Computed values

- Ni3Fe (space group P4/mmm, #123), (110) surface, 5.2 Å thin film: DFT-PBEsol net magnetization 1.23 Bohr magnetons per atom
- Pb2VO4 (space group I4/mmm, #139): DFT-PBEsol net magnetization 0.13 Bohr magnetons per atom
- Fe2Ir5Ni2 (space group C2/m, #12), (110) surface, 10.6 Å thin film: DFT (r2SCAN) (remark: not the ground state) net magnetization 1.01 Bohr magnetons per atom
- Co3Ga (space group I4/mmm): DFT (r2SCAN) net magnetization 1.22 Bohr magnetons per atom
- Ir4Co5 (space group I4/mmm, #139), (110) surface, 11.0 Å thin film: HISS net magnetization 1.42 Bohr magnetons per atom
- Mn3Fe (space group I4/mmm), (100) surface, 3.5 Å film: DFT-PBEsol (remark: doubtful) net magnetization 2.39 Bohr magnetons per atom
- Mg2Cr2O7 (space group C2/m), (110) surface, 9.9 Å film: DFT (LDA) net magnetization 0.18 Bohr magnetons per atom
- MnSn4Te5 (space group I4, #79), (110) surface, 20.7 Å thin film: HSE12s (remark: not the ground state) net magnetization 0.50 Bohr magnetons per atom